Mo₄VTi₇Zr₄ (C2/m), distant dopant pair
functional: MACE-MPA-0 (machine-learned potential)
remark: doubtful
defect pairing energy (negative when pairing is favourable): 0.030 eV